Calculated properties

Task: estimate the rev-vdW-DF2 result for Me-amd adsorbed on Ni(111) (Me-amd: N,N'-dimethylacetamidinate).
Answer: minimum adsorbate–surface N–Ni distance 1.91 Å, longest C–N bond in the adsorbed species 1.47 Å and d_C–C of the adsorbed species 1.50 Å

Task: estimate the rev-vdW-DF2 result for SiI<sub>2</sub>OCH(CH<sub>2</sub>N(CH<sub>3</sub>)<sub>2</sub>)(CH<sub>3</sub>)* on Ni-terminated δ-Ni<sub>2</sub>Si(100) (b < a < c setting).
Answer: minimum adsorbate–surface N–Ni distance 2.08 Å, minimum adsorbate–surface Si–Ni distance 2.17 Å, minimum adsorbate–surface I–Ni distance 2.60 Å, longest carbon-carbon bond length in the adsorbate 1.53 Å, longest C–N bond in the adsorbed species 1.50 Å and C–O bond length in the adsorbate 1.46 Å